Simulation summary

CuTa (R-3m), (11-20)-oriented surface, 9.8 Å slab | WC | electron work function: 3.5 eV
TaSe2, sheet | PBEsol | electron work function: 5.5 eV
NiFe (R-3m), (11-20) surface, 7.6 Å film | PBE | electron work function: 4.2 eV
hcp Y (P63/mmc), (11-20) surface, 5.4 Å film | r2SCAN | electron work function: 2.9 eV [expt.: Y (hcp, P63/mmc): work function = 3.1 eV (polycrystal)]
omega-phase titanium, (0001)-oriented surface, 3.7 Å slab | PBEsol | electron work function: 3.3 eV [expt.: Ti (hcp, P63/mmc): work function = 4.45 eV ((0001) face)]
AsClTa (R3m), 2D slab, 2-layer | r2SCAN (remark: doubtful) | electron work function: 5.2 eV
rock-salt nickel oxide, (110)-oriented surface, 8.6 Å slab | LDA (remark: doubtful) | electron work function: 5.2 eV [expt.: NiO (Fm-3m): work function = 4.87 eV (Richardson constant A = 9.1e-2 A/cm2/K2, thermionic emission)]
Ge6Pb2Si3Sn (P31m), (10-10)-oriented surface, 12.4 Å slab | LDA (remark: doubtful) | electron work function: 4.3 eV
STeW (P63mc), 2D slab, 4-layer | HSEsol (remark: doubtful) | electron work function: 3.1 eV
vanadium dioxide, (100) thin film, with a thickness of about 9 Å | PBE | electron work function: 5.8 eV
TiSnSSe3, Cl substituting for S in a sheet, 1 in 6 | r2SCAN | electron work function: 5.9 eV
ordered Zr0.2Ti0.8N (I4/m), (001)-oriented surface, 6.5 Å slab | PBE | electron work function: 2.8 eV
CdCu2Li (P63/mmc), (10-10)-oriented surface, 3.7 Å slab | PBEsol | electron work function: 4.4 eV
HfSi6Ta2 (C222), (001)-oriented surface, 13.3 Å slab | PBE | electron work function: 4.1 eV
ordered Hf0.5Ti0.5Si, (010) thin film, slab thickness of about 10 Å, indexed in the ordered cell, Hf atoms nearest the surface replaced with Nb | PBE | electron work function: 4.1 eV
CoRh (P-6m2), (11-20)-oriented surface, 5.2 Å slab | PBE | electron work function: 4.2 eV
Co2NiSi3Ti3 (Amm2), (110)-oriented surface, 3.5 Å slab | r2SCAN | electron work function: 3.9 eV
BiSbSe3, neutral Sb vacancy in a sheet, 35-atom cell | r2SCAN | electron work function: 5.9 eV
ordered Ba0.75Sr0.25 (Fm-3m), (110)-oriented surface, 10.3 Å slab | PBE+D3(BJ) | electron work function: 2.4 eV
NiRuSi4 (P4/mmm), (101)-oriented surface, 9.6 Å slab | PBE | electron work function: 5.0 eV
L21 Co2SnV, (110)-oriented surface, 8.4 Å slab | LDA | electron work function: 4.8 eV
YAlSi (Cmcm), (100) surface, 8.0 Å film | PBEsol | electron work function: 3.6 eV
CuPt-ordered GaAs0.5Sb0.5 (R3m), (11-20)-oriented surface, 6.3 Å slab | PBEsol | electron work function: 4.8 eV
C2CrTa (P-6m2), (11-20)-oriented surface, 5.4 Å slab | PBE (remark: doubtful) | electron work function: 4.1 eV
PSb8Te11, 2D slab | HSE06 (remark: doubtful) | electron work function: 5.3 eV
Mo2W (I4/mmm), (110)-oriented surface, 6.7 Å slab | optB88-vdW | electron work function: 5.1 eV
γ-molybdenum monocarbide, (11-20)-oriented surface, 7.2 Å slab | r2SCAN | electron work function: 4.3 eV [expt.: MoC (phase not stated): work function = 3.8 eV]
ordered NiGe0.5Si0.5 (P21/m), (010)-oriented surface, 5.0 Å slab | LDA | electron work function: 4.8 eV
silver (Fm-3m), (110)-oriented surface, 8.8 Å slab | PBE | electron work function: 4.2 eV [expt.: work function = 4.52 eV (single crystal, (110) face, photoelectric)]
CaC2-type lutetium dicarbide, (100)-oriented surface, 7.0 Å slab | revPBE+D3(BJ) | electron work function: 3.3 eV
pyrite-type gold diantimonide, (001)-oriented surface, 13.3 Å slab | r2SCAN | electron work function: 4.5 eV
α′-Ag3In, (111)-oriented surface, 9.8 Å slab | PBE | electron work function: 4.4 eV